Computed values

- SiCl4* dissociation to SiCl3* and Cl* on N(CH3)2-precovered (3.7 nm⁻²), Si-terminated C54-TiSi2(111), 1.36 nm² cell: harmonic transition-state theory on rev-vdW-DF2 (remark: this method missed its lab check on clean surfaces' barriers; the barrier may be too high, as the path starts above the reactants' lowest state; may be too fast, as any rise to the separated fragments isn't counted) 200 °C forward rate constant, log10(k/s⁻¹) 0.8, 300 °C forward rate constant, log10(k/s⁻¹) 3.0, 400 °C forward rate constant, log10(k/s⁻¹) 4.5, log10 of the reactive uptake coefficient at 300 °C, excluding site blocking by the layer -10.1
- Mo36Si24C40 in amorphous form, melt-quenched, atoms at rest: LDA + Kubo-Greenwood on PBEsol geometries (remark: the same calculation in r2SCAN missed its lab check on glasses; glasses richer in Si come out far too low; some light atoms bonded to each other; a learned potential made the glass) electrical resistivity in the T → 0 limit 244 micro-ohm cm